First-principles data

(2×2)-O_hcp/Ru(0001) at θ_O = 0.25, surface Ru atom (bonded to H and 9 Ru; 1.2 Å below the adsorbate-free surface's top heavy atom) beside reacted SiH2(NMe2)2 (split into C4H12N2Si (on O and Ru) and 2 × H (on Ru)), coverage 0.99 per nm²
functional: PBEsol ΔSCF on r2SCAN+rVV10 geometries
remark: its lab check passed, but had no case like this; other products may be lower
binding energy E_b of the ruthenium 3d5/2 level with respect to the Fermi energy after calibration to one experimental line: 279.50 eV
XPS chemical shift of Ru 3d5/2 from the substrate component: -0.49 eV

bare RuAl(110), surface Ru atom (bonded to H, 6 Al and 4 Ru, and to B of the adsorbate; 0.1 Å above the adsorbate-free surface's top heavy atom; one of 2 alike) beside intact adsorbed BH3, coverage 1.00 per nm²
functional: PBEsol ΔSCF on r2SCAN+rVV10 geometries
remark: its lab check passed, but had no case like this; partly dissociated, with a bond stretched by over 18%; its calibration, in a metal, may not carry over
binding energy E_b of the ruthenium 3d5/2 level with respect to the Fermi energy after calibration to one experimental line: 279.02 eV